Crystal, Space group, Functional, Volume [Å³/atom]
ordered Sr0.5Ca0.5PbTe0.5SeS0.5, Pm, PBEsol, 28.8